Calculations on a surface Co atom (bonded to 9 Co, and to O of the adsorbate; 0.1 Å above the adsorbate-free surface's top heavy atom; one of 2 alike) beside intact adsorbed EtCOOH on bare Co(0001) (coverage 1.19 per nm²) with RPBE ΔSCF on r²SCAN+rVV10 geometries (remark: its lab check passed, but had no case like this; its calibration, in a metal, may not carry over; about the mean of a spin-split line) yield a core-level Co 2p3/2 binding energy (from the Fermi level, calibrated to one measured line) of 778.04 eV.
Calculations on a surface Co atom (bonded to 7 Si, and to Al of the adsorbate; 0.6 Å below the adsorbate-free surface's top heavy atom) beside intact adsorbed AlMeCl2 on Si-terminated bare CoSi₂(111) surface (outermost trilayer Si-Co-Si) (adsorbed at a surface density of 0.91 × 10¹⁴ per cm²) with RPBE ΔSCF on r²SCAN+rVV10 geometries (remark: its lab check passed, but had no case like this; its calibration, in a metal, may not carry over; at best metastable, as a reacted form is lower) yield a core-level Co 2p3/2 binding energy (from the Fermi level, calibrated to one measured line) of 778.74 eV.